Computed values

YAG (Al5O12Y3) was studied in G0W0 from r2SCAN (with r2SCAN's spin-orbit coupling added), where its smallest direct bandgap in single-shot GW (G₀W₀) with spin–orbit effects equals 7.41 eV and its calculated G0W0+SOC direct–fundamental gap difference equals 0.00 eV.